DFT results

HSE06 on r²SCAN+rVV10 geometries run on 6-layer stack of BN in Ab Ca Ab Bc Ca Ab stacking, stacking listed bottom to top, anions in uppercase (remark: not checked against measurements) finished: avg. ESP at layer 2 atoms minus avg. ESP at layer 1 atoms (bottom-up numbering) = -86.9 mV, avg. ESP at layer 3 atoms minus avg. ESP at layer 2 atoms (bottom-up numbering) = 115.9 mV, avg. ESP at layer 4 atoms minus avg. ESP at layer 3 atoms (bottom-up numbering) = 119.2 mV, avg. ESP at layer 5 atoms minus avg. ESP at layer 4 atoms (bottom-up numbering) = 116.6 mV, avg. ESP at layer 6 atoms minus avg. ESP at layer 5 atoms (bottom-up numbering) = 90.1 mV